Computed values

formula  system  method  work function φ [eV]  expt.
bcc chromium  (111) facet, 6.5 Å film  DFT (r2SCAN)  4.27  Cr (bcc, Im-3m): work function 4.6 eV